Relaxed structures from a DFT study of Ag on Ga's site in Ga3AlP4 (P-43m)

They can include metastable forms and reference structures, such as a clean host or a free molecule. Learned potentials proposed many of the starting structures, and made any amorphous part.

A periodic cell (AgAl12Ga35P48, charge +1, atomic moments summing to 1.7 μB), relaxed in r2SCAN:
96
Lattice="5.4595 10.9189 5.4595 5.4595 5.4595 -10.9189 -5.4595 10.9189 -5.4595" pbc="T T T"
P 4.096 12.274 -12.273
P 1.366 15.012 -12.288
Ga 2.735 13.653 -10.915
Al 0.001 16.376 -10.918
Ga 2.735 19.107 -10.916
P 4.052 9.597 -9.586
P 1.363 12.283 -9.559
P 4.095 15.019 -9.552
P 1.359 17.749 -9.559
P 6.821 17.746 -9.556
P -1.369 15.009 -9.547
P 4.097 20.477 -9.549
Ag 5.47 8.165 -8.177
Ga 2.719 10.934 -8.165
Ga 0.005 13.657 -8.186
Ga 5.462 13.656 -8.187
Ga 2.729 16.385 -8.19
Ga 5.457 19.106 -8.189
Ga 2.732 21.839 -8.186
Ga 5.458 24.565 -8.19
P 4.021 6.783 -6.768
P 1.356 9.554 -6.825
P 6.876 9.613 -6.784
P -1.351 12.273 -6.834
P 4.1 12.289 -6.822
P 1.368 15.02 -6.827
P 6.826 15.023 -6.825
P 4.095 17.744 -6.825
P 1.366 20.477 -6.825
P 6.821 20.476 -6.832
P 4.096 23.208 -6.818
Ga 2.726 2.731 -5.455
Ga -2.727 8.188 -5.462
Al 5.446 10.923 -5.45
Ga 8.184 13.65 -5.463
Ga -2.706 13.662 -5.479
Ga 2.726 13.651 -5.461
Al 0.004 16.382 -5.463
Al 5.452 16.377 -5.462
Ga 2.729 19.109 -5.463
Ga 8.182 19.103 -5.465
Al 5.459 21.833 -5.46
Ga 2.708 8.202 -5.441
Al 0 10.92 -5.449
P -4.034 12.245 -4.165
P 1.352 6.816 -4.083
P -1.359 9.541 -4.093
P 4.089 9.553 -4.089
P 1.363 12.289 -4.097
P 6.826 12.287 -4.092
P -1.357 15.018 -4.096
P 4.089 15.015 -4.096
P 9.552 15.016 -4.092
P 1.367 17.744 -4.101
P 6.816 17.747 -4.098
P 4.092 20.475 -4.098
Ga -2.729 5.459 -2.73
Ga 2.737 5.466 -2.728
Ga 0.005 8.192 -2.719
Ga 5.461 8.192 -2.726
Ga -2.725 10.92 -2.73
Ga 2.725 10.925 -2.729
Ga 5.445 13.644 -2.732
Ga 0.004 13.651 -2.727
Ga -2.713 16.393 -2.741
Ga 2.728 16.382 -2.729
Ga 8.17 16.373 -2.736
Ga 0.001 19.109 -2.743
Ga 5.45 19.109 -2.731
Ga 2.73 21.84 -2.734
P 1.37 4.093 -1.371
P 4.098 6.827 -1.364
P 1.367 9.558 -1.362
P -1.362 12.285 -1.367
P 4.09 12.282 -1.361
P 1.368 15.017 -1.367
P 6.812 15.002 -1.365
P 4.098 17.74 -1.364
P -1.352 17.751 -1.357
P 1.368 20.466 -1.375
Al 0.031 5.465 0.002
Ga 2.735 8.194 -0.003
Al 0.002 10.92 0.002
Al 5.46 10.918 -0.004
Ga 2.727 13.648 0
Al 0.004 16.371 0.001
Al 5.455 16.375 0.001
P 1.372 6.834 1.369
P 4.093 9.56 1.363
P 6.821 12.281 1.362
P 4.091 15.014 1.364
P 1.365 17.746 1.363
Ga 2.73 10.925 2.726
Ga 5.462 13.651 2.723
P 4.098 12.29 4.093
Al 5.454 10.912 5.447

A periodic cell (AgAl6Ga17P24, net moment 2 μB), relaxed in HSE06:
48
Lattice="-5.4595 -5.4595 5.4595 -5.4595 5.4595 5.4595 -5.4595 0 -10.9189" pbc="T T T"
P -6.818 -1.338 -9.544
P -6.935 1.363 -6.744
Al -10.904 -5.434 -5.451
Ga -8.136 -2.734 -5.503
Al -5.469 0.025 -5.468
Al -10.904 -0.009 -5.449
Ga -8.236 2.731 -5.418
P -9.439 -4.099 -4.174
P -6.808 -1.368 -4.103
P -9.576 1.365 -4.068
P -4.087 1.361 -4.093
Ag -10.914 -2.832 -2.732
Ga -8.172 0 -2.749
Ga -2.727 -0.008 -2.73
Ga -10.916 2.746 -2.73
Ga -5.45 2.722 -2.734
P -4.092 -1.368 -1.363
P -12.255 1.364 -1.395
P -6.823 1.369 -1.368
P -9.554 4.123 -1.375
P -9.496 -1.329 -1.33
Ga -8.175 -2.748 0.007
Al -10.93 -0.005 -0.006
Al -5.46 0.001 -0.004
Ga -8.195 2.741 -0.014
P -12.272 -1.38 1.364
P -6.821 -1.36 1.366
P -9.547 1.364 1.357
P -4.104 1.361 1.363
P -6.822 4.09 1.365
Ga -5.465 -2.736 2.734
Ga -13.625 0.006 2.711
Ga -8.188 0.001 2.73
Ga -2.746 0.006 2.746
Ga -10.914 2.727 2.73
Ga -5.461 2.724 2.731
P -6.827 -4.097 4.093
P -9.556 -1.36 4.094
P -4.101 -1.38 4.098
P -12.27 1.362 4.097
P -6.826 1.36 4.106
P -4.11 4.091 4.102
Ga -8.2 -2.747 5.452
Al -10.917 0.002 5.466
Ga -8.178 2.742 5.473
P -6.883 -1.331 6.796
P -9.552 1.373 6.828
Ga -8.205 0.002 8.206

A periodic cell (AgAl6Ga17P24, charge -1, net moment 1 μB), relaxed in HSE06:
48
Lattice="-5.4595 -5.4595 5.4595 -5.4595 5.4595 5.4595 -5.4595 0 -10.9189" pbc="T T T"
P -6.813 -1.336 -9.543
Ga -8.188 0.031 -8.164
P -9.537 -1.371 -6.815
P -6.903 1.373 -6.744
Al -10.897 -5.429 -5.457
Ga -8.131 -2.752 -5.497
Al -5.474 0.029 -5.461
Ga -8.242 2.71 -5.423
P -9.468 -4.088 -4.172
P -6.809 -1.368 -4.096
P -9.585 1.337 -4.064
Ga -5.472 2.725 -2.755
Ag -10.916 -2.76 -2.731
Ga -5.455 -2.728 -2.723
Ga -8.198 -0.036 -2.708
Ga -2.728 -0.006 -2.73
Ga -10.918 2.73 -2.729
P -6.814 -4.09 -1.355
P -4.092 -1.363 -1.353
P -12.25 1.336 -1.397
P -6.824 1.369 -1.372
P -9.559 4.122 -1.377
P -9.482 -1.381 -1.286
Ga -8.144 -2.715 0.042
Al -10.896 -0.03 -0.007
Al -5.463 0.008 0.006
Ga -8.199 2.741 -0.018
P -9.539 -4.095 1.368
P -12.295 -1.374 1.358
P -6.791 -1.357 1.402
P -9.554 1.374 1.362
P -4.098 1.37 1.355
P -6.823 4.094 1.356
Ga -13.642 0.03 2.704
Ga -8.188 0.012 2.73
Ga -5.46 2.729 2.723
Ga -5.442 -2.731 2.755
P -6.833 -4.094 4.091
P -9.585 -1.357 4.06
P -6.819 1.373 4.098
P -4.107 4.091 4.095
Ga -8.229 -2.715 5.416
Al -10.913 0.008 5.457
Al -5.48 -0.031 5.47
Ga -8.175 2.743 5.476
P -6.897 -1.381 6.749
P -9.55 1.373 6.831
Ga -8.179 -0.034 8.164

A periodic cell (AgAl6Ga17P24, charge -2), relaxed in HSE06:
48
Lattice="-5.4595 -5.4595 5.4595 -5.4595 5.4595 5.4595 -5.4595 0 -10.9189" pbc="T T T"
P -6.82 -1.348 -9.545
Ga -8.192 -0.013 -8.129
P -9.569 -1.392 -6.79
P -6.858 1.307 -6.779
Al -5.506 -0.014 -5.456
Ga -8.19 2.674 -5.479
Ga -8.184 -2.785 -5.441
P -9.514 -4.152 -4.138
P -6.826 -1.388 -4.063
P -9.564 1.357 -4.079
P -4.086 1.351 -4.116
Ag -10.916 -2.733 -2.731
Ga -5.473 -2.728 -2.693
Ga -8.193 -0.005 -2.691
Ga -2.728 0.007 -2.73
Ga -10.916 2.721 -2.73
P -6.843 -4.106 -1.355
P -12.268 1.357 -1.382
P -6.793 1.393 -1.372
P -9.555 4.111 -1.372
P -4.093 -1.353 -1.344
P -9.512 -1.312 -1.315
Ga -8.196 -2.683 -0.007
Al -16.328 -0.013 -0.001
Al -10.885 0.001 -0.009
Al -5.462 0.015 0.014
Ga -8.198 2.736 -0.015
P -12.265 -1.393 1.33
P -6.822 4.107 1.346
P -6.811 -1.361 1.391
P -9.565 1.395 1.386
P -4.07 1.354 1.355
Ga -10.902 -2.725 2.695
Ga -13.641 -0.014 2.669
Ga -8.187 0.023 2.73
Ga -5.442 2.732 2.693
Ga -5.473 -2.726 2.766
P -6.829 -4.11 4.116
P -9.564 -1.359 4.07
P -6.809 1.397 4.074
P -4.089 4.072 4.064
Al -10.913 0.015 5.447
Ga -8.177 -2.683 5.465
Al -5.489 0.002 5.468
Ga -8.177 2.736 5.475
P -6.861 -1.312 6.774
P -9.58 1.392 6.833
Ga -8.181 -0.005 8.15

A periodic cell (AgAl6Ga17P24, charge -1, net moment 1 μB), relaxed in HSE06:
48
Lattice="-5.4595 -5.4595 5.4595 -5.4595 5.4595 5.4595 -5.4595 0 -10.9189" pbc="T T T"
P -6.817 -1.334 -9.535
Ga -8.191 0.027 -8.146
P -9.544 -1.375 -6.803
P -6.889 1.369 -6.75
Ga -8.138 -2.754 -5.486
Al -5.482 0.025 -5.46
Al -10.9 -5.431 -5.448
Ga -8.236 2.697 -5.433
P -9.478 -4.083 -4.156
P -6.809 -1.372 -4.091
P -9.584 1.334 -4.065
Ga -5.47 2.729 -2.756
Ag -10.921 -2.708 -2.731
Ga -5.456 -2.728 -2.718
Ga -8.193 -0.032 -2.707
Ga -2.724 -0.004 -2.725
Ga -10.917 2.727 -2.73
P -4.089 -1.363 -1.35
P -12.254 1.337 -1.395
P -6.82 1.371 -1.372
P -9.562 4.124 -1.379
P -9.473 -1.377 -1.285
Ga -8.147 -2.723 0.041
Al -10.9 -0.03 -0.01
Al -5.461 0.006 0.009
Ga -8.201 2.74 -0.021
P -9.541 -4.099 1.369
P -12.296 -1.379 1.351
P -6.796 -1.362 1.402
P -9.559 1.375 1.361
P -4.096 1.367 1.362
P -6.826 4.096 1.352
Ga -13.643 0.023 2.701
Ga -8.189 0.013 2.728
Ga -5.461 2.737 2.721
Ga -5.445 -2.729 2.761
P -6.832 -4.093 4.1
P -9.583 -1.361 4.059
P -12.277 1.365 4.103
P -6.82 1.38 4.093
P -4.107 4.092 4.098
Ga -8.229 -2.715 5.425
Al -10.914 0.006 5.455
Al -5.49 -0.026 5.468
Ga -8.175 2.74 5.482
P -6.902 -1.367 6.745
P -9.559 1.374 6.835
Ga -8.186 -0.029 8.167

A periodic cell (AgAl6Ga17P24, charge +2, net moment 2 μB), relaxed in HSE06 with forces of up to 0.10 eV/Å left:
48
Lattice="-5.4595 -5.4595 5.4595 -5.4595 5.4595 5.4595 -5.4595 0 -10.9189" pbc="T T T"
P -6.82 -1.36 -9.55
P -6.895 1.317 -6.703
Ga -8.14 -2.691 -5.498
Al -5.395 -0.007 -5.434
Ga -8.226 2.771 -5.416
P -9.437 -4.133 -4.15
P -6.803 -1.366 -4.107
P -9.573 1.361 -4.085
P -4.079 1.359 -4.067
Ag -10.949 -2.742 -2.755
Ga -8.171 0 -2.787
Ga -2.712 -0.018 -2.72
Ga -10.916 2.746 -2.729
Ga -5.451 2.716 -2.721
P -4.088 -1.367 -1.366
P -6.834 1.346 -1.362
P -12.274 1.365 -1.385
P -9.546 4.091 -1.363
P -9.488 -1.339 -1.295
Ga -8.157 -2.792 0.03
Al -10.97 0.005 0.01
Al -5.455 -0.011 -0.007
Al -0.036 0.009 0
Ga -8.185 2.721 -0.007
P -9.546 1.351 1.346
P -12.282 -1.372 1.381
P -6.827 -1.354 1.362
P -4.105 1.364 1.363
P -6.823 4.087 1.36
Ga -5.456 -2.731 2.721
Ga -8.193 -0.004 2.726
Ga -2.728 0.005 2.699
Ga -10.897 2.722 2.737
Ga -5.469 2.732 2.725
Ga -13.619 -0.014 2.777
P -6.818 -4.085 4.089
P -9.565 -1.355 4.086
P -4.099 -1.363 4.095
P -12.255 1.361 4.099
P -6.835 1.37 4.086
P -4.104 4.102 4.103
Ga -8.217 -2.762 5.428
Al -5.437 0.031 5.427
Al -10.914 -0.011 5.471
Ga -8.189 2.732 5.46
P -6.912 -1.273 6.745
P -9.56 1.375 6.816
Ga -8.228 0.032 8.215

A periodic cell (AgAl6Ga17P24, charge +4), relaxed in HSE06 with forces of up to 0.17 eV/Å left:
48
Lattice="-5.4595 -5.4595 5.4595 -5.4595 5.4595 5.4595 -5.4595 0 -10.9189" pbc="T T T"
P -7.056 1.189 -6.77
P -9.594 4.093 -6.743
Al -10.781 0.039 -5.466
Al -5.476 0.011 -5.456
Ga -8.147 -2.565 -5.447
Ga -8.222 2.719 -5.4
P -10.171 -3.488 -4.474
P -11.692 -1.972 -4.404
P -6.802 -1.331 -4.031
P -9.552 1.366 -4.012
Ga -2.792 -0.069 -2.811
Ga -8.048 0.141 -2.714
Ga -10.947 2.744 -2.731
Ga -13.953 0.301 -2.415
Ag -10.938 -2.691 -2.108
P -4.097 -1.375 -1.373
P -6.738 1.456 -1.35
P -9.365 -1.151 -1.302
P -12.278 1.41 -1.282
P -9.605 4.07 -1.336
Ga -8.188 -2.77 -0.007
Al -5.458 0.001 -0.039
Al -0.184 -0.032 -0.048
Ga -8.172 2.706 0.016
Al -10.898 0.046 0.053
P -9.568 -4.088 1.335
P -12.231 -1.397 1.341
P -6.843 -1.329 1.316
P -9.513 1.364 1.394
P -4.15 1.368 1.37
P -6.822 4.076 1.355
Ga -5.534 -2.756 2.643
Ga -2.802 -0.048 2.62
Ga -8.147 0.003 2.747
Ga -10.876 2.716 2.725
Ga -5.5 2.729 2.743
Ga -10.814 -2.708 2.761
Ga -13.376 -0.3 3.012
P -6.893 -4.141 3.953
P -4.144 -1.399 4.012
P -9.475 -1.334 4.14
P -6.793 1.324 4.148
P -12.246 1.378 4.101
Ga -8.234 -2.869 5.408
Ga -8.176 2.729 5.414
Al -10.908 -0.042 5.477
P -9.55 1.376 6.775
P -6.862 4.06 6.826

A periodic cell (AgAl6Ga17P24, charge +4), relaxed in HSE06 with forces of up to 0.20 eV/Å left:
48
Lattice="-5.4595 -5.4595 5.4595 -5.4595 5.4595 5.4595 -5.4595 0 -10.9189" pbc="T T T"
P -6.825 -1.355 -9.531
Ga -8.09 0.145 -8.276
P -9.574 4.055 -6.769
P -6.922 1.352 -6.621
Al -10.746 0.111 -5.555
Ga -8.094 -2.53 -5.524
Al -5.463 0.005 -5.356
Ga -8.25 2.752 -5.307
P -10.129 -3.483 -4.708
P -6.829 -1.352 -4.001
P -9.576 1.342 -3.984
P -4.119 1.36 -4.047
Ga -2.788 -0.099 -2.81
Ga -8.213 -0.031 -2.66
Ga -10.944 2.747 -2.715
Ga -5.447 2.704 -2.666
Ag -10.936 -2.729 -2.526
Ga -13.935 0.284 -2.409
P -6.806 -4.059 -1.283
P -4.094 -1.375 -1.343
P -6.838 1.344 -1.331
P -12.259 1.391 -1.291
P -9.635 4.066 -1.283
P -9.528 -1.306 -1.137
Al -0.174 -0.067 -0.118
Al -5.448 -0.006 -0.002
Ga -8.197 2.673 0.03
Ga -8.182 -2.77 0.122
Al -10.956 0.04 0.14
P -4.1 1.396 1.346
P -6.831 4.053 1.336
P -12.297 -1.37 1.435
P -6.814 -1.327 1.372
P -9.542 1.367 1.428
Ga -5.449 -2.713 2.655
Ga -5.485 2.728 2.709
Ga -8.167 0 2.753
Ga -10.897 2.71 2.781
Ga -13.411 -0.271 3.111
P -6.865 -4.163 3.892
P -4.024 -1.278 3.953
P -9.536 -1.344 4.106
P -6.805 1.361 4.119
Ga -8.26 -2.881 5.295
Ga -8.156 2.752 5.447
Al -10.906 -0.038 5.499
P -6.164 -1.998 6.148
P -9.52 1.369 6.784

A periodic cell (AgAl6Ga17P24, charge +3, net moment 1 μB), relaxed in HSE06:
48
Lattice="-5.4595 -5.4595 5.4595 -5.4595 5.4595 5.4595 -5.4595 0 -10.9189" pbc="T T T"
P -6.957 1.349 -6.738
Ga -8.132 -2.69 -5.538
Al -10.882 -0.012 -5.478
Al -5.409 0.016 -5.467
Ga -8.263 2.773 -5.406
P -9.448 -4.107 -4.193
P -6.813 -1.361 -4.132
P -9.587 1.35 -4.077
P -4.096 1.362 -4.076
Ga -8.168 -0.005 -2.791
Ag -10.927 -2.779 -2.736
Ga -2.737 -0.035 -2.739
Ga -10.929 2.745 -2.738
Ga -5.469 2.703 -2.722
P -4.101 -1.38 -1.377
P -6.85 1.348 -1.365
P -12.271 1.351 -1.401
P -9.564 4.1 -1.379
P -9.481 -1.333 -1.3
Ga -8.16 -2.807 0.023
Al -10.975 -0.006 0.007
Al -5.473 -0.027 -0.025
Al -0.067 0.015 -0.015
Ga -8.202 2.723 -0.016
P -9.546 1.343 1.34
P -12.297 -1.374 1.379
P -6.834 -1.359 1.353
P -1.373 -1.36 1.36
P -4.146 1.357 1.352
P -6.834 4.074 1.362
Ga -5.468 -2.752 2.699
Ga -8.202 -0.021 2.721
Ga -2.754 0.001 2.666
Ga -10.908 2.719 2.709
Ga -5.49 2.715 2.732
Ga -13.638 -0.001 2.771
P -6.839 -4.093 4.059
P -9.571 -1.364 4.088
P -4.103 -1.373 4.068
P -6.85 1.335 4.107
P -12.254 1.363 4.087
P -4.131 4.098 4.111
Ga -8.237 -2.807 5.416
Al -10.93 -0.025 5.466
Ga -8.196 2.722 5.455
P -6.927 -1.339 6.756
P -9.555 1.354 6.802
Ga -8.234 0 8.225

A periodic cell (AgAl6Ga17P24), relaxed in HSE06:
48
Lattice="-5.4595 -5.4595 5.4595 -5.4595 5.4595 5.4595 -5.4595 0 -10.9189" pbc="T T T"
P -6.808 -1.318 -9.538
Ga -8.18 0.065 -8.18
P -9.517 -1.355 -6.824
P -6.938 1.449 -6.713
Ga -8.075 -2.717 -5.544
Al -5.457 0.065 -5.474
Al -10.915 -5.391 -5.445
Ga -8.298 2.749 -5.378
P -9.436 -4.011 -4.203
P -6.788 -1.35 -4.113
P -9.606 1.314 -4.05
Ga -5.493 2.724 -2.751
Ag -10.917 -2.768 -2.729
Ga -8.202 -0.064 -2.722
Ga -2.726 -0.014 -2.729
Ga -10.916 2.747 -2.729
P -12.227 1.313 -1.413
P -6.844 1.348 -1.379
P -9.562 4.142 -1.381
P -9.459 -1.449 -1.265
P -4.085 -1.367 -1.348
Al -10.9 -0.058 -0.012
Al -5.469 -0.001 0
Ga -8.204 2.74 -0.026
Ga -8.106 -2.753 0.082
P -9.555 1.356 1.344
P -9.545 -4.094 1.382
P -12.315 -1.355 1.368
P -6.78 -1.359 1.41
P -4.118 1.368 1.356
P -6.83 4.09 1.351
Ga -8.188 0.008 2.729
Ga -13.65 0.066 2.72
Ga -10.897 2.733 2.728
Ga -5.478 2.73 2.733
Ga -5.42 -2.734 2.751
P -6.828 -4.091 4.078
P -9.595 -1.358 4.052
P -12.256 1.37 4.105
P -6.82 1.354 4.118
P -4.132 4.11 4.111
Ga -8.268 -2.753 5.378
Al -5.474 -0.06 5.474
Al -10.908 0 5.462
Ga -8.169 2.742 5.485
P -6.921 -1.449 6.729
P -9.53 1.351 6.836
Ga -8.176 -0.062 8.177

A periodic cell (AgAl6Ga17P24), relaxed in HSE06:
48
Lattice="-5.4595 -5.4595 5.4595 -5.4595 5.4595 5.4595 -5.4595 0 -10.9189" pbc="T T T"
P -6.814 -1.334 -9.542
P -9.543 -1.381 -6.818
P -6.939 1.386 -6.759
Ga -8.117 -2.733 -5.503
Al -5.467 0.044 -5.48
Al -10.907 -5.414 -5.438
Al -10.909 -0.03 -5.448
Ga -8.257 2.73 -5.418
P -9.435 -4.074 -4.157
P -6.789 -1.363 -4.112
P -9.586 1.347 -4.064
Ga -8.162 -0.008 -2.754
Ag -10.916 -2.787 -2.73
Ga -2.727 -0.008 -2.729
Ga -10.917 2.745 -2.729
Ga -5.46 2.723 -2.746
P -4.085 -1.37 -1.358
P -12.248 1.348 -1.397
P -6.822 1.369 -1.372
P -9.559 4.126 -1.376
P -9.455 -1.348 -1.312
Ga -8.144 -2.748 0.031
Al -10.926 -0.028 -0.009
Al -5.464 -0.003 -0.005
Ga -8.2 2.739 -0.019
P -9.543 -4.1 1.363
P -12.29 -1.382 1.361
P -6.806 -1.361 1.381
P -9.552 1.355 1.351
P -4.112 1.36 1.358
P -6.83 4.089 1.36
Ga -5.454 -2.734 2.745
Ga -13.625 0.016 2.721
Ga -8.188 0.004 2.73
Ga -2.747 0.016 2.738
Ga -10.905 2.727 2.731
Ga -5.469 2.726 2.73
P -6.83 -4.098 4.097
P -9.57 -1.361 4.079
P -12.261 1.36 4.102
P -6.82 1.354 4.11
P -4.127 4.098 4.111
Ga -8.23 -2.746 5.428
Al -10.912 -0.003 5.466
Ga -8.173 2.739 5.477
P -6.921 -1.35 6.777
P -9.553 1.371 6.83
Ga -8.214 -0.006 8.208

A periodic cell (AgAl6Ga17P24, charge +1, net moment 1 μB), relaxed in HSE06 with forces of up to 0.22 eV/Å left:
48
Lattice="-5.4595 -5.4595 5.4595 -5.4595 5.4595 5.4595 -5.4595 0 -10.9189" pbc="T T T"
P -6.815 -1.338 -9.558
P -6.97 1.324 -6.698
Ga -8.128 -2.7 -5.514
Al -10.904 0.001 -5.466
Al -5.417 0.018 -5.451
Ga -8.261 2.78 -5.403
P -9.448 -4.102 -4.193
P -6.807 -1.353 -4.107
P -9.584 1.358 -4.073
Ga -8.175 0.005 -2.759
Ag -10.93 -2.863 -2.72
Ga -13.666 0.01 -2.705
Ga -2.723 -0.008 -2.734
Ga -10.922 2.755 -2.732
P -4.084 -1.36 -1.361
P -12.257 1.362 -1.391
P -6.829 1.366 -1.374
P -9.552 4.122 -1.382
P -9.5 -1.339 -1.314
Ga -8.154 -2.757 0.018
Al -10.937 0.008 0.001
Al -5.467 -0.002 -0.019
Ga -8.194 2.741 -0.02
P -9.547 1.367 1.348
P -4.12 1.367 1.348
P -9.542 -4.087 1.374
P -12.279 -1.359 1.364
P -6.818 -1.348 1.363
P -6.826 4.093 1.354
Ga -10.919 -2.729 2.724
Ga -5.461 -2.725 2.719
Ga -13.622 0.022 2.736
Ga -8.191 0.008 2.725
Ga -2.756 0.008 2.69
Ga -10.896 2.737 2.728
Ga -5.472 2.733 2.721
P -6.824 -4.087 4.081
P -9.563 -1.352 4.086
P -4.096 -1.362 4.092
P -12.256 1.372 4.094
P -6.826 1.362 4.1
P -4.119 4.106 4.095
Al -5.472 -5.431 5.447
Ga -8.218 -2.76 5.425
Al -10.913 0.002 5.466
Ga -8.18 2.739 5.465
P -6.893 -1.341 6.777
P -9.548 1.37 6.823

A periodic cell (AgAl6Ga17P24, charge +1, net moment 3 μB), relaxed in HSE06:
48
Lattice="-5.4595 -5.4595 5.4595 -5.4595 5.4595 5.4595 -5.4595 0 -10.9189" pbc="T T T"
P -6.905 1.293 -6.76
Ga -8.168 -2.701 -5.481
Al -5.429 -0.011 -5.453
Ga -8.211 2.755 -5.446
P -9.482 -4.159 -4.159
P -6.82 -1.361 -4.096
P -9.56 1.369 -4.092
Ga -8.16 0.031 -2.756
Ag -10.922 -2.729 -2.729
Ga -5.454 -2.728 -2.725
Ga -2.73 0 -2.736
Ga -10.918 2.744 -2.735
P -4.092 -1.359 -1.371
P -12.276 1.374 -1.376
P -6.81 1.378 -1.367
P -9.546 4.088 -1.362
P -9.479 -1.289 -1.304
Ga -8.165 -2.747 0.011
Al -10.936 0.028 0.013
Al -5.457 0.002 -0.01
Al -0.034 -0.011 -0.013
Ga -8.182 2.727 -0.001
P -9.55 -4.091 1.358
P -12.269 -1.37 1.359
P -6.817 -1.352 1.363
P -9.546 1.373 1.369
P -4.1 1.366 1.361
P -6.826 4.1 1.36
Ga -10.903 -2.729 2.726
Ga -5.47 -2.729 2.727
Ga -8.186 0.001 2.725
Ga -2.75 -0.021 2.699
Ga -5.468 2.732 2.714
Ga -13.629 -0.022 2.752
P -6.828 -4.092 4.088
P -4.109 -1.367 4.097
P -9.559 -1.349 4.087
P -12.276 1.364 4.089
P -6.83 1.373 4.085
P -4.102 4.096 4.089
Ga -8.21 -2.746 5.435
Al -5.443 0.027 5.441
Al -10.922 0.001 5.46
Ga -8.198 2.727 5.451
P -6.9 -1.289 6.756
P -9.569 1.376 6.817
P -6.833 4.087 6.815
Ga -8.217 0.031 8.207

A periodic cell (AgAl6Ga17P24, net moment 2 μB), relaxed in DD-RSH-CAM:
48
Lattice="-5.4595 -5.4595 5.4595 -5.4595 5.4595 5.4595 -5.4595 0 -10.9189" pbc="T T T"
P -6.815 -1.33 -9.548
Ga -8.196 0.011 -8.167
P -6.926 1.362 -6.728
Al -10.903 -5.434 -5.451
Ga -8.134 -2.733 -5.504
Al -10.895 -0.006 -5.457
Al -5.467 0.025 -5.467
Ga -8.241 2.733 -5.417
P -9.448 -4.1 -4.188
P -6.799 -1.367 -4.108
P -9.582 1.359 -4.067
P -4.085 1.353 -4.098
Ga -8.168 -0.002 -2.756
Ag -10.914 -2.829 -2.732
Ga -13.669 0.004 -2.707
Ga -2.726 -0.012 -2.729
Ga -10.917 2.75 -2.73
P -4.094 -1.367 -1.354
P -12.249 1.358 -1.394
P -6.82 1.368 -1.37
P -9.558 4.128 -1.372
P -9.497 -1.311 -1.314
Ga -8.171 -2.755 0.001
Al -10.939 -0.002 0.003
Al -5.468 -0.003 -0.008
Ga -8.199 2.741 -0.017
P -12.272 -1.38 1.366
P -6.824 -1.358 1.364
P -4.109 1.344 1.358
P -9.557 1.363 1.355
P -6.819 4.091 1.356
Ga -10.902 -2.737 2.722
Ga -5.471 -2.733 2.738
Ga -13.636 0.01 2.704
Ga -8.188 0.008 2.731
Ga -10.916 2.728 2.737
Ga -5.457 2.724 2.723
P -6.827 -4.103 4.1
P -9.553 -1.358 4.096
P -4.101 -1.378 4.098
P -12.265 1.345 4.099
P -6.816 1.36 4.108
P -4.119 4.093 4.104
Ga -8.203 -2.753 5.457
Al -10.909 -0.002 5.467
Ga -8.174 2.74 5.476
P -6.883 -1.314 6.782
P -9.558 1.372 6.828

A periodic cell (AgAl6Ga17P24, charge -2), relaxed in DD-RSH-CAM:
48
Lattice="-5.4595 -5.4595 5.4595 -5.4595 5.4595 5.4595 -5.4595 0 -10.9189" pbc="T T T"
P -6.817 -1.346 -9.549
Ga -8.191 -0.013 -8.128
P -9.572 -1.389 -6.787
P -6.853 1.3 -6.773
Al -5.506 -0.019 -5.452
Ga -8.188 2.674 -5.48
Ga -8.186 -2.784 -5.441
P -9.519 -4.158 -4.144
P -6.825 -1.388 -4.062
P -4.087 1.346 -4.12
P -9.567 1.356 -4.083
Ag -10.916 -2.732 -2.731
Ga -5.474 -2.728 -2.689
Ga -8.194 -0.003 -2.692
Ga -2.728 0.005 -2.73
Ga -10.916 2.722 -2.73
P -6.844 -4.11 -1.351
P -12.265 1.356 -1.377
P -6.79 1.39 -1.371
P -9.557 4.114 -1.368
P -4.095 -1.351 -1.34
P -9.516 -1.305 -1.309
Ga -8.197 -2.683 -0.007
Al -16.328 -0.018 -0.005
Al -10.884 0.006 -0.005
Al -5.462 0.015 0.014
Ga -8.198 2.734 -0.016
P -12.262 -1.389 1.328
P -6.82 4.109 1.342
P -6.809 -1.359 1.388
P -4.07 1.35 1.351
P -9.567 1.396 1.387
Ga -10.901 -2.726 2.693
Ga -13.643 -0.014 2.669
Ga -8.187 0.023 2.731
Ga -5.441 2.732 2.689
Ga -5.474 -2.726 2.767
P -6.828 -4.115 4.12
P -9.567 -1.357 4.073
P -6.807 1.398 4.073
P -4.09 4.073 4.064
Al -10.913 0.015 5.448
Ga -8.176 -2.682 5.464
Al -5.49 0.007 5.464
Ga -8.177 2.735 5.475
P -6.857 -1.304 6.768
P -9.583 1.389 6.832
Ga -8.179 -0.004 8.151

A periodic cell (AgAl6Ga17P24, charge -1, net moment 1 μB), relaxed in DD-RSH-CAM:
48
Lattice="-5.4595 -5.4595 5.4595 -5.4595 5.4595 5.4595 -5.4595 0 -10.9189" pbc="T T T"
P -6.813 -1.334 -9.546
Ga -8.18 0.031 -8.155
P -9.543 -1.364 -6.807
P -6.892 1.372 -6.733
Ga -8.133 -2.749 -5.494
Al -5.479 0.024 -5.461
Al -10.897 -5.429 -5.447
Ga -8.246 2.709 -5.423
P -9.475 -4.084 -4.168
P -6.802 -1.369 -4.095
P -9.594 1.33 -4.066
P -4.089 1.354 -4.093
Ga -5.473 2.728 -2.759
Ag -10.921 -2.715 -2.729
Ga -5.455 -2.729 -2.716
Ga -8.198 -0.037 -2.713
Ga -2.728 -0.007 -2.727
Ga -10.918 2.734 -2.728
P -12.246 1.331 -1.393
P -6.82 1.363 -1.373
P -9.562 4.124 -1.368
P -9.474 -1.375 -1.271
P -4.096 -1.36 -1.345
Ga -8.143 -2.728 0.049
Al -10.9 -0.03 -0.006
Al -5.464 0.008 0.008
Ga -8.199 2.737 -0.018
P -6.822 4.1 1.349
P -12.296 -1.369 1.352
P -6.79 -1.353 1.401
P -9.561 1.369 1.36
P -4.098 1.361 1.356
Ga -13.649 0.027 2.704
Ga -8.189 0.014 2.733
Ga -5.459 2.736 2.718
Ga -5.445 -2.728 2.762
P -6.828 -4.104 4.099
P -9.59 -1.356 4.062
P -12.273 1.359 4.108
P -6.814 1.378 4.097
P -4.114 4.098 4.099
Ga -8.23 -2.72 5.416
Al -10.911 0.007 5.459
Al -5.489 -0.027 5.466
Ga -8.177 2.739 5.48
P -6.902 -1.367 6.735
P -9.56 1.37 6.835
Ga -8.182 -0.033 8.166
